Computed values

Task: estimate the DFT-r2SCAN result for TiSi₂ (Strukturbericht C54), (131) twin boundary, Ti on Si site (one antisite atom per 0.73 nm², with a the shortest axis and c the longest) (remark: not checked against measurements).
Answer: change in interfacial cohesion per antisite atom from the Rice-Wang thermodynamic model (negative = embrittling), antisite atom staying in the site where the cleavage finds it -0.01 eV, change in the work of separation per area (antisite atom left where the cleavage finds it) 0.00 J/m² and free-surface segregation energy from a substitutional site in bulk TiSi2 (negative if bound) (antisite atom left where the cleavage finds it) -1.00 eV